Calculations on Ti₈C₃Sb₂N₃ (P3̄m1) with r2SCAN yield a real permittivity ε′ at 633 nm of -7.9 and an imaginary relative permittivity (2nk) at 633 nm of 19.
With r2SCAN, we obtain for CrRh₂Au (P4/mmm) a real permittivity ε′ at 633 nm of -17 and an imaginary relative permittivity (2nk) at 633 nm of 34.
Calculations on SrTaRuAs2 (I-4m2) with r2SCAN yield a real permittivity ε′ at 633 nm of 6.3 and an imaginary relative permittivity (2nk) at 633 nm of 10.
With r2SCAN, we obtain for MgIrSn (F4̄3m) a real permittivity ε′ at 633 nm of -8.9 and an imaginary relative permittivity (2nk) at 633 nm of 13.
With r2SCAN, we obtain for ZrCu₂P₂ (P3̄m1) a real permittivity ε′ at 633 nm of 9.5 and an imaginary relative permittivity (2nk) at 633 nm of 15.
With r2SCAN, we obtain for YAgZn4 (F-43m) a real permittivity ε′ at 633 nm of -13 and an imaginary relative permittivity (2nk) at 633 nm of 24.
Calculations on Cr₅Ir (P4/mmm) with r2SCAN yield a real permittivity ε′ at 633 nm of 14 and an imaginary relative permittivity (2nk) at 633 nm of 31.
Calculations on Cu11Ga3 (Amm2) with r2SCAN yield a real permittivity ε′ at 633 nm of -16 and an imaginary relative permittivity (2nk) at 633 nm of 6.2.
With r2SCAN, we obtain for Ca₂Zn₅Al₃ (P4̄m2) a real permittivity ε′ at 633 nm of -4.9 and an imaginary relative permittivity (2nk) at 633 nm of 20.
With r2SCAN, we obtain for LaPdPtGa (P3̄m1) a real permittivity ε′ at 633 nm of -1.5 and an imaginary relative permittivity (2nk) at 633 nm of 9.7.
Calculations on SrIrSb (Pnma) with r2SCAN yield a real permittivity ε′ at 633 nm of -1.5 and an imaginary relative permittivity (2nk) at 633 nm of 8.9.
Calculations on WMo3B4 (Imm2) with r2SCAN yield a real permittivity ε′ at 633 nm of -6.5 and an imaginary relative permittivity (2nk) at 633 nm of 30.